Simulation summary

Calculations on B<sub>2</sub>Co<sub>3</sub>Fe (No. 42) with PBEsol+DMFT yield a largest lasting magnetic moment of any d shell in the paramagnetic regime of 1.463 μ_B, a largest instantaneous d-electron local moment of 2.160 μ_B and an effective mass enhancement of 2.243. Calculations on B<sub>2</sub>CrIr<sub>5</sub>Sc<sub>2</sub> (No. 127) with PBEsol+DMFT yield a largest lasting magnetic moment of any d shell in the paramagnetic regime of 3.034 μ_B and a largest instantaneous d-electron local moment of 3.346 μ_B. With PBEsol+DMFT, we obtain for a Nb<sub>Ta</sub> center in CrB-type BTa (12.5% Nb) a largest lasting magnetic moment of any d shell in the paramagnetic regime of 0.000 μ_B and a largest instantaneous d-electron local moment of 1.676 μ_B. With PBEsol+DMFT, we obtain for AlCo<sub>2</sub>Cu<sub>5</sub> (No. 25) a largest lasting magnetic moment of any d shell in the paramagnetic regime of 1.203 μ_B, a largest instantaneous d-electron local moment of 1.685 μ_B and an effective mass enhancement of 2.819. Calculations on CoH<sub>3</sub>Lu (No. 63) with PBEsol+DMFT yield a largest lasting magnetic moment of any d shell in the paramagnetic regime of 0.243 μ_B, a largest instantaneous d-electron local moment of 1.351 μ_B and an effective mass enhancement of 1.460. Calculations on a H<sub>O</sub> center in LiNbO3-type MgO<sub>3</sub>Ti (No. 161) (1 in 24) with PBEsol+DMFT yield a largest lasting magnetic moment of any d shell in the paramagnetic regime of 0.942 μ_B and a largest instantaneous d-electron local moment of 1.403 μ_B. With PBEsol+DMFT, we obtain for AgCoY<sub>4</sub> (No. 15) a largest lasting magnetic moment of any d shell in the paramagnetic regime of 0.095 μ_B, a largest instantaneous d-electron local moment of 1.419 μ_B and an effective mass enhancement of 1.044. With PBEsol+DMFT, we obtain for AlCCrTa (No. 187) a largest lasting magnetic moment of any d shell in the paramagnetic regime of 0.625 μ_B, a largest instantaneous d-electron local moment of 2.057 μ_B and an effective mass enhancement of 1.530. With PBEsol+DMFT, we obtain for a neutral V<sub>Pd</sub> center in CrPPdPt<sub>4</sub> (No. 123) (28-atom cell) a largest lasting magnetic moment of any d shell in the paramagnetic regime of 3.790 μ_B and a largest instantaneous d-electron local moment of 3.973 μ_B. With PBEsol+DMFT, we obtain for Pd<sub>6</sub>SbV (No. 123) a largest lasting magnetic moment of any d shell in the paramagnetic regime of 1.927 μ_B and a largest instantaneous d-electron local moment of 2.536 μ_B. With PBEsol+DMFT, we obtain for a thin film exposing the (0001) face of Ni<sub>2</sub>Sn<sub>3</sub> (about 12 Å thick, with In for the outermost Sn) a largest lasting magnetic moment of any d shell in the paramagnetic regime of 0.039 μ_B, a largest instantaneous d-electron local moment of 0.954 μ_B and an effective mass enhancement of 1.136. With PBEsol+DMFT, we obtain for a La<sub>Nb</sub> center in β-CNb<sub>2</sub> (No. 162) (16.7% La) a largest lasting magnetic moment of any d shell in the paramagnetic regime of 0.099 μ_B and a largest instantaneous d-electron local moment of 1.711 μ_B. With PBEsol+DMFT, we obtain for an As<sub>Ga</sub> center in GaGeMn (No. 129) (1 in 8) a largest lasting magnetic moment of any d shell in the paramagnetic regime of 1.626 μ_B and a largest instantaneous d-electron local moment of 2.417 μ_B. Calculations on Al<sub>3</sub>FeTi<sub>2</sub> (No. 194) with PBEsol+DMFT yield a largest lasting magnetic moment of any d shell in the paramagnetic regime of 0.532 μ_B and a largest instantaneous d-electron local moment of 1.830 μ_B. With PBEsol+DMFT, we obtain for La<sub>2</sub>MgNbO<sub>6</sub>(11-20) surface (No. 148) (8.6 Å film) a largest lasting magnetic moment of any d shell in the paramagnetic regime of 0.540 μ_B, a largest instantaneous d-electron local moment of 1.430 μ_B and an effective mass enhancement of 1.645. Calculations on Fe<sub>9</sub>HfSc<sub>2</sub> (No. 166) with PBEsol+DMFT yield a largest lasting magnetic moment of any d shell in the paramagnetic regime of 1.037 μ_B and a largest instantaneous d-electron local moment of 2.012 μ_B. With PBEsol+DMFT, we obtain for a Ge<sub>Co</sub> center in AlCo<sub>2</sub>Ta (No. 225) (1 in 16) a largest lasting magnetic moment of any d shell in the paramagnetic regime of 0.538 μ_B and a largest instantaneous d-electron local moment of 1.460 μ_B. Calculations on Fe5Si2Ge (I4/mmm) with PBEsol+DMFT yield a largest lasting magnetic moment of any d shell in the paramagnetic regime of 2.242 μ_B and a largest instantaneous d-electron local moment of 2.524 μ_B. Calculations on B<sub>2</sub>CaCo<sub>2</sub>N(1 0 0) surface (No. 139) (5.1 Å film) with PBEsol+DMFT yield a largest lasting magnetic moment of any d shell in the paramagnetic regime of 0.503 μ_B, a largest instantaneous d-electron local moment of 1.471 μ_B and an effective mass enhancement of 1.828. Calculations on the (010) surface of MoInO4 (Cmmm) (13.6 Å film) with PBEsol+DMFT yield a largest lasting magnetic moment of any d shell in the paramagnetic regime of 0.928 μ_B and a largest instantaneous d-electron local moment of 1.671 μ_B. Calculations on a thin film exposing the (110) face of Fe<sub>2</sub>RhZr<sub>3</sub> (about 9 Å thick ({110} on the underlying cubic axes), with Ru for the outermost Fe) with PBEsol+DMFT yield a largest lasting magnetic moment of any d shell in the paramagnetic regime of 0.376 μ_B, a largest instantaneous d-electron local moment of 1.758 μ_B and an effective mass enhancement of 1.226. With PBEsol+DMFT, we obtain for O<sub>2</sub>V(0 1 0) surface (No. 2) (10.0 Å film) a largest lasting magnetic moment of any d shell in the paramagnetic regime of 1.901 μ_B and a largest instantaneous d-electron local moment of 2.154 μ_B. Calculations on a Ca<sub>Mn</sub> center in full-Heusler Co<sub>2</sub>MnSi (1 in 8) with PBEsol+DMFT yield a largest lasting magnetic moment of any d shell in the paramagnetic regime of 3.365 μ_B and a largest instantaneous d-electron local moment of 3.557 μ_B. Calculations on Zn substituting for Pt in L12 MnPt3 (Pm-3m) (1 in 24) with PBEsol+DMFT yield a largest lasting magnetic moment of any d shell in the paramagnetic regime of 3.943 μ_B and a largest instantaneous d-electron local moment of 4.051 μ_B.